{"compound": "ordered ZnS0.5Se0.5", "space_group": "P-4m2, no. 115", "system": "under biaxial strain of +2.4% in the (001) plane, other dimensions fixed", "method": "LAK", "calculated minimum direct band gap [eV]": 2.225}
{"compound": "YSn", "space_group": "Cmcm, no. 63", "method": "PBEsol", "N(E) within ~0.2 eV of E_F [states/eV per atom]": 0.548, "mean carrier speed at the Fermi energy [10⁵ m/s]": 4.574}
{"compound": "In3Bi2", "space_group": "P-3m1, no. 164", "system": "using the In3Sb2 cell parameters", "method": "HSE03", "remark": "without LO-TO splitting", "highest Γ-point phonon frequency [cm⁻¹]": 111}
{"compound": "NaRhTe2", "space_group": "R3m, no. 160", "method": "PBEsol+DMFT", "calculated band gap [eV]": 0.3}
{"compound": "Cu2GeS3", "space_group": "Imm2", "method": "r2SCAN", "N(E) within ~0.2 eV of E_F [states/eV per atom]": 0.063}
{"compound": "Pb4GeTe5", "space_group": "I4/mmm, no. 139", "method": "r2SCAN", "volume [Å³ per atom]": 33}
{"compound": "V3W2Al", "space_group": "P4/mmm, no. 123", "method": "HISS", "N(E) within ~0.2 eV of E_F [states/eV per atom]": 0.506}
{"compound": "CaCu2SiS4", "space_group": "I-42m, no. 121", "system": "+1.6% strain applied along the [100] axis", "method": "LDA", "remark": "without LO-TO splitting", "highest Γ-point phonon frequency [cm⁻¹]": 523}
{"compound": "TiTaHfRu3", "space_group": "P3m1, no. 156", "method": "r2SCAN+SOC", "volume [Å³ per atom]": 16}
{"compound": "WNi2", "space_group": "P6/mmm", "method": "HISS", "volume [Å³ per atom]": 12}
{"compound": "BaGaAlSe4", "space_group": "P4/nbm, no. 125", "system": "+0.75% equibiaxial strain in (001)", "method": "PBEsol", "remark": "without LO-TO splitting", "highest Γ-point phonon frequency [cm⁻¹]": 391}
{"compound": "Ru2SiP", "space_group": "P4/mmm, no. 123", "method": "r2SCAN", "phonon-induced electrical resistivity parallel to the basal plane at 300 K [micro-ohm cm]": 24.83, "phonon-limited electrical resistivity ρ_c at 300 K [micro-ohm cm]": 34.62, "e-ph coupling constant": 1.156, "average distance an electron travels between collisions at 300 K [nm]": 4.825}